Calculated properties

At the DFT (r2SCAN) level, a Zn atom (bonded to 4 O; 2.49 Å from the defect) at an O vacancy (charge +2; the missing O was bonded to 4 Zn; nearest metals Zn at 2.0 Å, Zn at 2.1 Å, Zn at 2.3 Å, Zn at 2.5 Å and Zn at 3.5 Å) in indium zinc oxide (amorphous, 1 In per 2 Zn) (remark: not checked against measurements; a learned potential made the glass; includes a lasting rearrangement of the glass; without the cell's charged background, about 0.2 eV higher per unit of positive charge; with the core hole its sign may differ) shows an initial-state Zn 1s binding-energy shift (relative to its element's mean in the defect-free film) of 0.18 eV and an initial-state Zn 1s binding-energy shift (relative to the same atom without the defect) of 0.30 eV. According to DFT (r2SCAN), a Zn atom (bonded to 4 O; 3.87 Å from the defect) at interstitial H (charge -1; as a hydroxyl; nearest metals Ga at 2.5 Å, Zn at 2.5 Å, In at 3.0 Å, In at 3.0 Å and Ga at 3.0 Å) in amorphous In-Ga-Zn-O (In:Ga:Zn = 1:3:6) (remark: not checked against measurements; a learned potential made the glass; it may ionize in a larger cell; metals trap two of the electrons, and in HSE06 such forms are almost never as stable as charge +1; without the cell's charged background, about 0.2 eV higher per unit of positive charge; with the core hole its sign may differ) has an initial-state Zn 1s binding-energy shift (relative to its element's mean in the defect-free film) of 0.08 eV and an initial-state Zn 1s binding-energy shift (relative to the same atom without the defect) of 0.00 eV. According to DFT (r2SCAN), a Zn atom (bonded to 5 O; to 4 O without the defect; 2.28 Å from the defect) at interstitial H (charge -1; as a hydroxyl; nearest metals Zn at 2.3 Å, Zn at 2.5 Å, Zn at 2.5 Å, Zn at 2.5 Å and In at 2.8 Å) in indium zinc oxide (amorphous, 1 In per 5 Zn) (remark: not checked against measurements; a learned potential made the glass; it may ionize in a larger cell; metals trap two of the electrons, and in HSE06 such forms are almost never as stable as charge +1; includes a lasting rearrangement of the glass; without the cell's charged background, about 0.2 eV higher per unit of positive charge; with the core hole its sign may differ) has an initial-state Zn 1s binding-energy shift (relative to its element's mean in the defect-free film) of -0.15 eV and an initial-state Zn 1s binding-energy shift (relative to the same atom without the defect) of -0.23 eV. According to DFT (r2SCAN), a Zn atom (with a share of the trapped electrons; neighbours O at 1.85 and 2.36 Å; nearest metal Ga at 2.39 Å; 1.89 Å from the defect) at an O vacancy (charge 0; the missing O was bonded to 2 Ga and 1 Zn; nearest metals Ga at 1.7 Å, Zn at 1.9 Å, Ga at 2.9 Å, Ga at 3.0 Å and Ga at 3.6 Å) in amorphous Ga-Zn oxide (Ga:Zn = 1:1) (remark: not checked against measurements; a learned potential made the glass; includes a lasting rearrangement of the glass; with the core hole its sign may differ) has an initial-state Zn 1s binding-energy shift (relative to its element's mean in the defect-free film) of 1.33 eV and an initial-state Zn 1s binding-energy shift (relative to the same atom without the defect) of 0.57 eV. According to DFT (r2SCAN), a Zn atom (bonded to 3 O; to 4 O without the defect; 1.90 Å from the defect) at an O vacancy (charge 0; the missing O was bonded to 4 Zn; nearest metals Zn at 1.5 Å, Zn at 1.8 Å, Zn at 1.9 Å, Zn at 2.5 Å and Zn at 3.3 Å) in gallium zinc oxide (amorphous, 1 Ga per 5 Zn) (remark: not checked against measurements; a learned potential made the glass; with the core hole its sign may differ) has an initial-state Zn 1s binding-energy shift (relative to its element's mean in the defect-free film) of 0.96 eV and an initial-state Zn 1s binding-energy shift (relative to the same atom without the defect) of 0.74 eV. At the DFT (r2SCAN) level, a Zn atom (bonded to 5 O; 3.81 Å from the defect) at an O vacancy (charge 0; the missing O was bonded to 1 In, 1 Ga and 1 Zn; nearest metals Ga at 1.7 Å, Zn at 1.7 Å, In at 2.2 Å, In at 3.0 Å and Zn at 3.3 Å) in amorphous In-Ga-Zn-O (In:Ga:Zn = 2:1:3) (remark: not checked against measurements; a learned potential made the glass; with the core hole its sign may differ) shows an initial-state Zn 1s binding-energy shift (relative to its element's mean in the defect-free film) of -0.61 eV and an initial-state Zn 1s binding-energy shift (relative to the same atom without the defect) of -0.03 eV. At the DFT (r2SCAN) level, a Zn atom (neighbours O at 1.93, 1.97, 2.06 and 2.09 Å; nearest metal Zn at 3.01 Å; 2.94 Å from the defect) at an O vacancy (charge +2; the missing O was bonded to 4 Zn; nearest metals Zn at 1.5 Å, Zn at 1.9 Å, Zn at 2.8 Å, Zn at 2.9 Å and Zn at 3.0 Å) in indium zinc oxide (amorphous, 1 In per 3 Zn) (remark: not checked against measurements; a learned potential made the glass; includes a lasting rearrangement of the glass; without the cell's charged background, about 0.2 eV higher per unit of positive charge; with the core hole its sign may differ) shows an initial-state Zn 1s binding-energy shift (relative to its element's mean in the defect-free film) of 0.16 eV and an initial-state Zn 1s binding-energy shift (relative to the same atom without the defect) of 0.47 eV.